Computed values

| Compound | Symmetry | Case | Method | Remark | Formation energy per atom [eV/atom] |
|---|---|---|---|---|---|
| silver niobium oxide | P21/c | - | DFT-PBEsol | - | -1.9 |
| Cs4IrS3O | P1 | - | SevenNet-0 (machine-learned potential) | not the ground state | -0.9 |
| ordered Hf0.75Ti0.25SSe | Pm | isolated sheet, 1 layer | rVV10 | - | -1.3 |
| CoNi3Cu3 | Imm2 | - | OFR2 | doubtful: it includes the strain energy of another functional's geometry | 0.1 |
| Sn2ZnO3 | Pmn21 | - | rVV10 | - | -1.3 |
| ordered GaP0.8Sb0.2 | I-4 | - | r²SCAN+D3(BJ) | doubtful: it includes the strain energy of another functional's geometry | -0.4 |
| Ti2PtSe6 | P-31m | - | DFT-r2SCAN | doubtful: it includes the strain energy of another functional's geometry | -1.0 |
| PdPtSe4 | P21/c | - | rMS-RPBEl | - | -0.1 |